Computed values

tetragonal Ca2Pd4As3 (I-4m2) by r2SCAN -> bulk elastic modulus 98 GPa